Simulation summary

When a Cl atom (bonded to 3 Ir of the surface) of reacted SnCl4 (split into Cl3Sn (on Ir) and Cl (on Ir)) on adsorbate-free Ir (111) facet (adsorbed at a surface density of 0.98 × 10¹⁴ per cm²) is calculated with RPBE ΔSCF on r2SCAN+rVV10 geometries (remark: not checked against measurements; other products may be lower), the ΔE$_{B}$(Cl 2p3/2) relative to Sn-bonded Cl in SnCl$_{4}$ gas with the surface's pre-adsorption work function added is -2.01 eV. When a Cl atom (in Cl3Ti; bonded to Ti, and to 2 Hf of the surface) of reacted TiCl4 (split into Cl3Ti (on Hf and O) and Cl (on Hf)) on bare monoclinic HfO2(001) (coverage 0.95 per nm²) is calculated with HSE06 ΔSCF on r2SCAN+rVV10 geometries (remark: not checked against measurements; the surface is metastable, as it has a lower form; other products may be lower), the Cl 2p3/2 core-level shift with respect to Ti-bound Cl in gaseous TiCl$_{4}$ is -0.50 eV.